First-principles data

According to PBE+D3(BJ), Sb2SeTe2 [R3m] (-0.5% uniaxial strain along [1-100]) has an energy difference ΔE with respect to the unstrained lattice of 0.140 meV atom⁻¹ and a tension-positive uniaxial stress of -0.249 GPa.